Simulation summary

compound & space group & theory & magnetic moment per atom [μ_B/atom] \\
\hline
orthorhombic Y2W3O12 & Pbcn & DFT (r2SCAN) & 0.0 \\